| Formula | Space group | Case | Method | Remark | Result |
|---|---|---|---|---|---|
| Cu2 La2 O6 Sr1 | I4/mmm | uniaxial [100] strain of -1% | revPBE | - | electronic density of states near the Fermi level (within about 0.4 eV) 0.169 states/eV per atom |
| N2 Nb1 Ti1 | P321 | - | PBE | - | electronic density of states near the Fermi level (within about 0.4 eV) 0.406 states/eV per atom |
| Au1 Co1 Se4 | P2_1/c | (001) biaxial strain, ε = -1% | PBE | - | electronic density of states near the Fermi level (within about 0.4 eV) 0.535 states/eV per atom; energy difference ΔE with respect to the unstrained lattice 1.643 meV/atom; half-trace of the in-plane stress tensor (compression negative) -1.306 GPa |
| Mg1 O8 Ti4 | R-3m | (0001) biaxial strain, ε = +1.5% | PBE | - | electronic density of states near the Fermi level (within about 0.4 eV) 0.331 states/eV per atom |
| Au3 Cl6 Li2 | C2/m | - | PBEsol | doubtful: the average over energy may be far from the value at the Fermi level itself, and can even change the other way | electronic density of states near the Fermi level (within about 0.4 eV) 0.368 states/eV per atom |
| CaCoCl5 | C2/c | - | PBEsol | doubtful | electronic density of states near the Fermi level (within about 0.4 eV) 0.386 states/eV per atom; spin polarization near the Fermi level -53.66 % |
| ZrPt3Se5Te3 | P3m1 | +2% biaxial strain in the (0001) plane, other dimensions held | PBE+D3(BJ) | - | electronic density of states near the Fermi level (within about 0.4 eV) 0.336 states/eV per atom; energy difference ΔE with respect to the unstrained lattice 10.07 meV/atom; half-trace of the in-plane stress tensor (compression negative) 3.409 GPa |
| C1 Ge6 Si5 | P3m1 | (11-20) biaxial strain, ε = -1.6% | GFN1-xTB (tight binding) | - | electronic density of states near the Fermi level (within about 0.4 eV) 0.150 states/eV per atom |